DFT results

- NiFe₃Mn₄ [P4/mmm, #123]: PBEsol calculated band gap 0.00 eV
- ordered CuIn₀.₅Ga₀.₅ [P4/mmm, #123]: PBEsol electronic DOS in a window of about ±0.2 eV centered on the Fermi energy 0.343 states/eV per atom, single-crystal elastic constant C11 95.27 GPa, single-crystal elastic constant C12 106.4 GPa, single-crystal elastic constant C13 85.89 GPa, single-crystal elastic constant C33 105.6 GPa, single-crystal elastic constant C44 3.92 GPa
- LaPtAl3 [I4mm]: HSE06 electronic DOS in a window of about ±0.2 eV centered on the Fermi energy 0.388 states/eV per atom, Voigt–Reuss–Hill shear modulus 49.82 GPa, isotropic Young's modulus in the Voigt–Reuss–Hill (VRH) scheme 127.7 GPa, single-crystal elastic constant C11 160.6 GPa, single-crystal elastic constant C12 47.96 GPa, single-crystal elastic constant C13 75.12 GPa
- Ti₂PbO₅ [Pmmn, #59]: PBEsol bulk modulus 54 GPa